According to r2SCAN+rVV10, a shorted capacitor of polar (Pca21) ZrO2 (001) between RhAl(110) electrodes (8 cation planes thick, CsCl-type RhAl strained to fit the film, abrupt single-domain model, polarization counted from cubic fluorite, polarized from bottom to top, with one O moved from the film's outermost layer into the electrode at the top interface, one per 80 Å², neutral cell, planes counted from the interface that the polarization points away from) (remark: not checked against measurements; an electrode reconstructed; the defect may be spread over several sites) has a DOS(E$_{F}$) of cation plane 1 of 0.047 per eV per cation, a DOS(E$_{F}$) of cation plane 2 of 0.0018 per eV per cation, a DOS(E$_{F}$) of cation plane 3 of 0.00014 per eV per cation, a DOS(E$_{F}$) of cation plane 4 of 1.3e-05 per eV per cation, a DOS(E$_{F}$) of cation plane 5 of 3.1e-05 per eV per cation and a DOS(E$_{F}$) of cation plane 6 of 0.00047 per eV per cation.